First-principles data

At the r2SCAN+U level, CrCu₃HoO₁₂Ti₃ [P2/c] shows a modulus of rigidity (G) of 123 GPa and a Young's modulus of elasticity of 314 GPa.